DFT results

DFT-LDA gives Ru2Co2CuAl3 (P2/m, #10) (-1.5% biaxial strain in the (001) plane) a calculated band gap of 0.0 eV.